DFT results

Crystal & Symmetry & Case & Functional & Remark & Result \\
\hline
Sc2TiVO6 & R3 & neutral V vacancy, 40-atom cell & r2SCAN+D3(BJ)-ATM & not the ground state & net spin moment of the cell 7 μB; largest spin moment on one atom 1.737 μB \\
V6WO12 & R-3 & (11-20) surface, 8.9 Å film & r2SCAN+rVV10 & doubtful: it includes the strain energy of another functional's geometry & surface energy 1.24 J/m² \\
Y3CeS6 & P21/m & (010) slab, film thickness 5.9 Å & hybrid DFT (HSE06) & doubtful: this k-mesh is coarse for a metal & ionization potential 5.58 eV \\
Ca2RbCl5 & Immm & (100) slab, film thickness 10.5 Å & hybrid DFT (HSE06) & - & electron affinity 1.73 eV \\
tantalum triselenide & P21/m & point defect Fe_Ta (site 2 of 2), on 1 of 8 sublattice sites & rVV10 & - & substitution energy 2.89 eV \\
Ba2Mg2Ga & C2/c & (010) surface, 11.1 Å film & DFT (r2SCAN) & - & density of states within about 0.2 eV of the Fermi level 0.745 states/eV per atom \\
stannite copper zinc germanium sulfide & - & vanadium-on-zinc substitution, on 1 of 4 sublattice sites & DFT (LDA) & doubtful: the moment doesn't fit the electron count, so bands are partly filled on this k-mesh & net spin moment of the cell 1.741 μB; largest spin moment on one atom 1.553 μB \\
MoW2NbS8 & Pmm2 & - & rSCAN & - & density of states within about 0.4 eV of the Fermi level 0.273 states/eV per atom \\
Sr2Pt2SiGe5 & Amm2 & - & DFT (r2SCAN) & - & energy of formation -0.66 eV per atom \\
MoNa4N2S2 & P-1 & - & DFT (PBEsol) & - & energy of formation -0.71 eV per atom \\
SnSrNa2Cl6 & R3 & - & r2SCAN+rVV10 & - & calculated widest gap near the Fermi level 4.102 eV; calculated gap between filled and empty levels 4.102 eV \\
Cu7Si & Fm-3m & point defect V_Cu^× (next to 12 Cu), 32-atom supercell & MS1 & - & density of states within about 0.4 eV of the Fermi level 0.270 states/eV per atom \\
monoclinic indium germanate & - & point defect Pd_Ge, on 1 of 6 sublattice sites & MS1 & doubtful: it includes the strain energy of another functional's geometry & substitution energy 5.90 eV \\
Al11Cu5 & P4mm & point defect Pt_Cu (site 2 of 5), with 20% platinum & DFT (r2SCAN) & - & lattice constant a 3.878 Å; lattice constant c 15.31 Å; mean distance from the doped site to its 12 nearest neighbours 2.763 Å; change in volume per atom 0.143 % \\
K2GeF6 & Fm-3m & (111) surface, 14.2 Å film & hybrid DFT (HSE06) & - & mean distance to the nearest neighbour 2.044 Å; distance between the film's outermost nuclei 11.65 Å; shortest distance between two atoms 1.793 Å \\
ZrHfCN & P3m1 & - & DFT (r2SCAN) & - & energy of formation -1.39 eV per atom \\
copper aluminum disulfide & P-4m2 & point defect Te_S, on 1 of 32 sublattice sites & DFT (PBEsol) & - & substitution energy 1.55 eV \\
TaAlPb2O6 & R-3 & point defect Ta_Pb^×, 40-atom supercell & DFT (r2SCAN) & - & net spin moment of the cell 3 μB; largest spin moment on one atom 1.215 μB \\
ordered Ta2.5Nb1.5N3 & C2/m & - & PET-OMat-S (machine-learned potential) & - & transverse speed of sound in a polycrystal 3.397 km/s; elastic Debye temperature 491.6 K \\
Li4NbFe3O12 & P2 & Mn substituting for Fe (site 2 of 3), 1 in 6 & DFT (r2SCAN) & not the ground state & net spin moment of the cell 19 μB; largest spin moment on one atom 2.569 μB \\
CdPbOCl2 & P21/c & (010) slab, film thickness 12.0 Å & BEEF-vdW & - & electron affinity 3.84 eV \\
MoZrN2 & P-6m2 & - & r2SCAN+SOC & - & density of states within about 0.4 eV of the Fermi level 0.386 states/eV per atom \\
Sn2Ni3Cu2 & Cm & (010) slab, film thickness 3.9 Å & DFT (PBEsol) & - & calculated band gap 0.00 eV \\
ε-cobalt monosilicide & - & point defect Ni_Si, on 1 of 16 sublattice sites & DFT (LDA) & doubtful: it includes the strain energy of another functional's geometry & substitution energy 2.11 eV \\
La4CaN4 & I4/m & - & DFT (PBEsol) & - & lowest optical phonon at the zone centre (negative if imaginary) 90.98 cm⁻¹ \\
SnCs2Br4I2 & I4/mmm & (100) slab, film thickness 15.9 Å & GAM & - & ionization potential 6.13 eV \\
FeMn5Ge3 & P63/mcm & point defect Mo_Mn (11-fold site), on 1 of 20 sublattice sites & DFT (PBEsol) & - & density of states within about 0.4 eV of the Fermi level 0.819 states/eV per atom; spin polarisation near the Fermi level 3.95 %; net spin moment of the cell 48.83 μB; largest spin moment on one atom 2.312 μB \\
BiCu2O3 & P21/c & - & DFT (r2SCAN) & - & volume 13.5 Å³ per atom \\
InNb3 & P4/mmm & point defect V_In^×, 32-atom supercell & SOGGA & - & density of states within about 0.4 eV of the Fermi level 0.714 states/eV per atom \\
CdSr2TeO6 & C2/m & (010) slab, film thickness 11.5 Å & DFT (LDA) & - & electron affinity 5.05 eV \\
ZnHg2S3 & Cmc21 & (010) slab, film thickness 3.5 Å & HSEsol & - & calculated band gap 2.27 eV \\
GaNiV & I4mm & (110) slab, film thickness 11.3 Å & vdW-DF3-opt1 & - & density of states within about 0.2 eV of the Fermi level 0.906 states/eV per atom \\